According to WC, CdZnSnO₄ (P2/m) has a calculated lowest direct band-gap energy E_dir of 0.738 eV.